Computed values

Compound; System; Functional; Remark; Result
Zr in place of one Si atom 2.7 Å below the Si-terminated IrSi(011) surface; axes b < a < c; rev-vdW-DF2; "this method missed its lab check on pure metals; a whole plane shifted sideways, so it may depend on the slab's size"; substitution energy (Zr taken from solid Zr, Si returned to solid Si) -0.02 eV
S in place of one Ru atom in the top plane of the Al/Ru-terminated RuAl(110) surface; S relaxes off the site; RPBE on rescaled rev-vdW-DF2 geometries; "the same calculation in rev-vdW-DF2 missed its lab check on pure metals; metastable, as the impurity lies lower away from the site"; "substitution energy (S taken from gaseous H2S minus H2, Ru returned to solid Ru) -0.66 eV; segregation energy (from the like site 4.2 Å deep, negative if this site is favored) -2.52 eV"